DFT results

With r2SCAN, we obtain for Mo-substituted SnO2 (P42/mnm, 2.08% of the Sn sublattice, dopant concentration 5.7×10²⁰ cm⁻³) (periodic array of neutral dopants, at the undoped r2SCAN lattice, no spin-orbit coupling) (remark: not checked against measurements; dopant states pin the Fermi level, so the carrier count is an estimate) a mean energy of the lowest majority-spin Mo d level in the conduction band (above the valence band edge) of 2.16 eV, a bottom of the lowest majority-spin Mo d level in the conduction band (above the valence band edge) of 2.16 eV, a top of the lowest majority-spin Mo d level in the conduction band (above the valence band edge) of 2.17 eV, an occupancy of the lowest majority-spin Mo d resonance in the conduction band of 92 % and a share on Mo of the lowest majority-spin Mo d level in the conduction band of 71 %.
With r2SCAN, we obtain for Mo-substituted SnO2 (P42/mnm, 3.12% of the Sn sublattice, dopant concentration 8.6×10²⁰ cm⁻³) (periodic array of neutral dopants, at the undoped r2SCAN lattice, no spin-orbit coupling) (remark: not checked against measurements; dopant states pin the Fermi level, so the carrier count is an estimate) a mean energy of the lowest majority-spin Mo d level in the conduction band (above the valence band edge) of 2.16 eV, a bottom of the lowest majority-spin Mo d level in the conduction band (above the valence band edge) of 2.15 eV, a top of the lowest majority-spin Mo d level in the conduction band (above the valence band edge) of 2.18 eV, an occupancy of the lowest majority-spin Mo d resonance in the conduction band of 92 % and a share on Mo of the lowest majority-spin Mo d level in the conduction band of 71 %.